Calculated properties

DFT-PBEsol gives a Cu_Al center in full-Heusler Co₂FeAl (1 in 8) a near-Fermi-level density of states (DOS, window half-width ≈ 0.4 eV) of 0.470 states/eV per atom, a spin polarization ratio near the Fermi energy of -1.07 %, a net μ_spin per cell of 38.17 μB and a largest local spin magnetic moment μ_spin of 2.709 μB.
DFT (LDA) gives the (11-20) face of N1 Sn1 Y2 [R-3m, no. 166] (3.5 Å film) a near-Fermi-level density of states (DOS, window half-width ≈ 0.2 eV) of 0.444 states/eV per atom.
r2SCAN+rVV10 predicts that a P_Bi center in rhombohedral BiFeO₃ [R3c, no. 161] (1 in 8) has a net μ_spin per cell of 0.000 μB and a largest local spin magnetic moment μ_spin of 3.895 μB.
DFT (LDA) predicts that Ba1 Ir1 O6 Sr2 [C2/m, no. 12] has a total magnetic moment per atom of 0.2 μB/atom.